MACE-MPA-0 (machine-learned potential) predicts that the magnesium boride Mg2B3 [C2/m] has a formation energy per atom of 0.53 eV atom⁻¹. r2SCAN+D3(BJ) gives S7Sn4Te [Pm] a formation energy per atom of -0.51 eV atom⁻¹. DFT-LDA gives the iron aluminum gallium silicide Fe6AlGaSi4 [I4/mmm] (remark: doubtful: it includes the strain energy of another functional's geometry) a formation energy per atom of -0.59 eV atom⁻¹. SOGGA predicts that intermetallic Mo2Al3 [Fdd2] (remark: doubtful: it includes the strain energy of another functional's geometry) has a formation energy per atom of -0.09 eV atom⁻¹. PBEsol+D3(BJ) gives As2OS2 [P1] (remark: doubtful: it relaxed to a cell whose proportions differ from the given one's by over 8%) a formation energy per atom of -0.52 eV atom⁻¹. r2SCAN+D4 predicts that Br6Cs2FrI3 [C2/m] (remark: doubtful: it includes the strain energy of another functional's geometry) has a formation energy per atom of -1.33 eV atom⁻¹. MACE-MPA-0 (machine-learned potential) predicts that intermetallic Ti2VSn [Ama2] has a formation energy per atom of -0.23 eV atom⁻¹. PET-OMat-S (machine-learned potential) predicts that the vanadium tungsten molybdenum silicide VWMo2Si8 [P4/mmm] has a formation energy per atom of -0.43 eV atom⁻¹. DFT (PBEsol) gives the potassium rhodium selenide KRhSe2 [R-3m] a formation energy per atom of -0.73 eV atom⁻¹. HSE06 hybrid DFT predicts that Ga4N3P [Cm] has a formation energy per atom of -0.31 eV atom⁻¹. DFT-LDA predicts that Br2Hf2HgI2 [C2/m] has a formation energy per atom of -1.08 eV atom⁻¹. r2SCAN meta-GGA gives BrCsF2 [R-3m] a formation energy per atom of -1.95 eV atom⁻¹.